crystal  system  method  remark  tin-119 hyperfine tensor eigenvalue with the smallest absolute value [MHz]  ¹¹⁹Sn HFC tensor principal value (second largest in magnitude) [MHz]  largest-magnitude ¹¹⁹Sn A-tensor principal component [MHz]
rutile tin dioxide  point defect N(O), charge +1, spin 1, about Cs symmetry, nucleus: Sn with 5 O at 2.00 to 2.07 Å and 1 N at 2.16 Å, 2.16 Å from the atom with the most spin  HSE06  this charge is never the stable one; the isotropic part lacks core polarization  196  196  201